Simulation summary

CaS(100) (Fm3̄m)/LaBr₃(101̄1) (P6₃/m) junction by r2SCAN+rVV10 -> work of separation W_sep 0.358 J/m², shortest film–substrate distance 2.81 Å, interface dipole Δ -1.00 eV
P-3m1 Ta2C(01-11) on Fm-3m Ca(110) by r2SCAN+rVV10 -> work of separation W_sep 1.85 J/m², shortest film–substrate distance 2.52 Å, work function of Ta₂C minus that of Ca 1.63 eV
PtCoO₂(011̄2) (R3̄m)/SrMg(110) (Pm3̄m) junction by r2SCAN+rVV10 -> work of separation W_sep 2.51 J/m², shortest film–substrate distance 2.27 Å, work function of PtCoO₂ minus that of SrMg 2.35 eV
Cs₂HgO₂(001) (I4/mmm)/PbS(100) (Fm3̄m) junction by r2SCAN+rVV10 -> work of separation W_sep 0.313 J/m², shortest film–substrate distance 3.52 Å, interface dipole Δ -0.955 eV
KMgF₃(100) (Pm3̄m)/AlGaAs₂(100) (P4̄m2) [zincblende (110)] junction, coincidence cell 4 by r2SCAN+rVV10 -> work of separation W_sep 0.470 J/m², shortest film–substrate distance 1.88 Å, interface dipole Δ -0.802 eV
Fm-3m Ir(100) on Fm-3m ZrB12(100), fit 2 by r2SCAN+rVV10 -> work of separation W_sep 5.25 J/m², shortest film–substrate distance 2.26 Å, work function of Ir minus that of ZrB₁₂ 1.53 eV
Ni(111) on HfSiO4(100) (zircon structure) by r2SCAN+rVV10 (remark: this method failed a lab check: a work of adhesion's change between two substrates) -> work of separation W_sep 1.07 J/m², work of adhesion W_ad (at most 2γ_metal) 1.07 J/m², wetting angle 125 deg
V(110) on ZrO2(101) (tetragonal zirconia structure) by r2SCAN+rVV10 (remark: this method failed a lab check: a work of adhesion's change between two substrates) -> work of separation W_sep 2.61 J/m², work of adhesion W_ad (at most 2γ_metal) 2.61 J/m², wetting angle 96.1 deg